Crystal, Space group, Case, Method, Remark, IP [eV]
holmium gallium sulfide Ho3GaS6, "Cmc21, orthorhombic", "(110) slab, outermost layer S, subsurface Ho, from the bulk band edges", r2SCAN meta-GGA, 4f levels left out, 5.99
strontium calcium molybdenum oxide SrCaMo2O8, "I-4m2, tetragonal", "(100) slab, outermost layer 2 O, subsurface SrCaMo2O4, from the bulk band edges", r2SCAN meta-GGA, -, 8.06
kyanite-type Al2GeO5 (001) surface, -, "outermost layer 2 O, subsurface Al, from the bulk band edges", r2SCAN meta-GGA, -, 8.12
double perovskite Ba2YBiO6, Fm-3m, "(100) surface, ending in Ba2O2 over YBiO4, from the bulk band edges", HSE06 hybrid DFT, -, 5.37
cesium potassium molybdenum fluoride Cs2KMoF6, "Fm-3m, cubic", "(100) slab, outermost layer half a layer of Cs, subsurface F, from the bulk band edges", r²SCAN+U, -, 3.90
barium zinc sulfide Ba2ZnS3, "Pnma, orthorhombic", "(100) slab, outermost layer Ba, subsurface S and S, from the bulk band edges", r²SCAN+rVV10, -, 3.98
magnesium aluminum selenide Mg2Al2Se5, "P-3m1, trigonal", "(0001) slab, outermost layer Se, subsurface Al, from the bulk band edges", r²SCAN+rVV10, -, 5.18
Cu2CdSiTeSe3 (001) surface, "Cm, monoclinic", "outermost layer half a layer of Cu, subsurface 2 Se, from the bulk band edges", r2SCAN meta-GGA, -, 4.90
KNaMoO2F4 (111) surface, "P4/nmm, tetragonal", "outermost layer O, subsurface MoF3, from the bulk band edges", r2SCAN meta-GGA, -, 7.16
RbPrTe4, P4/nbm, "(101) surface, ending in Te over Te, from the bulk band edges", HSE06 hybrid DFT, 4f levels left out, 4.37
CaAlB3O7 (010) surface, "Cmme, orthorhombic", "outermost layer BO, subsurface 2 O, from the bulk band edges", HSE06 hybrid DFT, -, 9.35
Ga3AlN4, Pm, "(011) surface, ending in GaAlN2 over Ga2N2, from the bulk band edges", r2SCAN meta-GGA, -, 5.97
SrCaCo(PO4)2 (001) surface, "P-1, triclinic", "outermost layer Co, subsurface O, from the bulk band edges", r²SCAN+U, -, 5.59
strontium copper oxide SrCu3O4, "Cmmm, orthorhombic", "(001) slab, outermost layer half a layer of Sr, subsurface Cu3O4, from the bulk band edges", r2SCAN meta-GGA, -, 2.18
Bi4CoAl7O18, P2, "(100) surface, ending in Bi over AlO4, from the bulk band edges", r²SCAN+U, -, 5.05
uranyl selenite (101) surface, "P21/m, monoclinic", "outermost layer 2 O, subsurface 2 O and O, from the bulk band edges", HSE06 hybrid DFT, -, 8.58